First-principles data

crystal; space group; case; method; remark; result
Al7AsP4Sb2; P1; -; r²SCAN; -; "density 3.244 g/cm³; mean distance to the nearest neighbour 2.420 Å; lattice constant a 6.965 Å; lattice constant b 6.976 Å; lattice constant c 6.978 Å; mean distance from Sb to its 4 nearest neighbours 2.630 Å"
YRh4Si2; P42/mnm; -; r²SCAN; -; "lattice constant a 7.594 Å; lattice constant c 3.733 Å"
NbCu2; P63/mmc; neutral Cu vacancy (site 1 of 2), 36-atom cell, Cu-rich; LDA; doubtful: it includes the strain energy of another functional's geometry; formation energy 2.02 eV
H6NC2OCl; P2_1/m; Si dopant on a N site (Si_N), 1/4 substitution; DD-r²SCANH; doubtful; theoretical widest gap near the Fermi level 4.921 eV
CoInTi2; C2/m; (100) surface, 12.3 Å thick film; r²SCAN+rVV10; -; theoretical band gap 0.00 eV
Ba3Hg10In; C2/m; Sn dopant on a Hg site (Sn_Hg) (10-fold site), 1/20 substitution; PBEsol; -; density of states within about 0.4 eV of the Fermi level 0.466 states/eV per atom
C3Nb2Ta3Ti; P3m1; -; r²SCAN; -; density of states within about 0.4 eV of the Fermi level 0.457 states/eV per atom
trinickel nitride; P6_322; P dopant on a N site (P_N), 16.7% P doping; AM05; -; density of states within about 0.4 eV of the Fermi level 0.707 states/eV per atom